DFT results

We ran r²SCAN on TaPtAl (Cmcm) and found that its density is 14.36 g/cm³, its cohesive energy is 6.47 eV/atom and its states at Fermi level is 0.43 per eV per atom.
We ran r²SCAN+U on Cr₈Al₇YSb₈O₄₈ (Cmm2) and found that its density is 5.51 g/cm³ and its energy above competing phases is 53 meV/atom.
We ran r²SCAN on NbTi₇N₈(100) (Fm3̄m) (remark: on the TiN side of (100), O next to Ti, H to N and Ti) and found that its barrier to splitting adsorbed H2O in r2SCAN is 0.27 eV and its transition-state energy for splitting H2O in r2SCAN is -0.35 eV.
When the (10-14) surface of ScNb2AlB4 (P63/mmc) is calculated with r²SCAN, the surface energy is 2.83 J/m2.
When the point defect Heᵢ in Ti₄GdC₂O₄ (Cmc2₁) is calculated with r²SCAN, the binding energy of one added He atom is -2.49 eV, the volume that one added He atom takes up is 7.0 Å³ and the change of the cell's net moment with one He atom added is -0.22 μB.
When nickel(II) titanate (R3c) is calculated with r²SCAN+U, the theoretical band gap is 3.07 eV.
We ran r²SCAN on Y₂LaS₄ (Cmcm) and found that its density is 4.39 g/cm³, its energy above competing phases is 9 meV/atom, its cohesive energy is 5.86 eV/atom and its states at Fermi level is 0.23 per eV per atom.
We ran r²SCAN+rVV10 on Sn₃I₄Br₂ (Fdd2) and found that its formation energy is -0.59 eV/atom.
We ran r²SCAN on GaCo₃Ta₃SiAs(100) (C222) (non-spin-polarized) and found that its surface energy is 2.86 J/m2.
We ran PBEsol on MoW₂TaN₆ (Cmcm) and found that its magnetic moment is 0.00 μB/atom.
When Pa₄N₅Te₃ (Cmcm) is calculated with r²SCAN, the formation energy is -1.77 eV/atom.
We ran r²SCAN+U+rVV10 on V₂NbTiO₉Cl(001) (P4/n) and found that its surface energy is 0.29 J/m2.
We ran r²SCAN+rVV10 on ThTeSe (Pnma) (elements: metals) and found that its energy of the cheapest swap of two unlike atoms is 7.78 eV.
When Zr₉C₆As₄ (R3̄m) is calculated with r²SCAN, the density is 6.56 g/cm³, the energy above competing phases is 146 meV/atom, the cohesive energy is 6.65 eV/atom and the states at Fermi level is 0.44 per eV per atom.
When HfGaSe₃ (R3m) is calculated with r²SCAN+rVV10, the formation energy is -1.20 eV/atom.
When the (112) surface of UCo2B2 (I4/mmm) is calculated with r²SCAN, the surface energy is 2.34 J/m2.
We ran r²SCAN on RuSn₄Ti₁₄GaO₄₀ (P1̄) and found that its magnetic moment is 0.00 μB/atom.
When TiMoGa6 (I41/amd) is calculated with r²SCAN, the magnetic moment is 0.00 μB/atom.
When CaSe (P63/mmc) is calculated with r²SCAN, the shear modulus is 31 GPa and the Young's modulus is 77 GPa.
When RbSiF₅ (P2₁2₁2₁) is calculated with HSE06, the theoretical band gap is 9.84 eV.
When PdSrO₃ (Pbca) is calculated with r²SCAN, the theoretical band gap is 1.85 eV.
We ran HSE06 on LaNb3O9 (C2/m) and found that its theoretical band gap is 3.24 eV. In experiments on LaNb3O9 (perovskite), the band gap is 3.22 eV.
We ran the study of adsorption in HSE06+D4 (starting from r²SCAN's structures) on orthorhombic chromium molybdate(100) (Pbcn) (slab: large) and found that its adsorption energy of F by HSE06+D4 is 1.16 eV.
We ran PBEsol on indium antimonate (P4/m) and found that its magnetic moment is 0.00 μB/atom.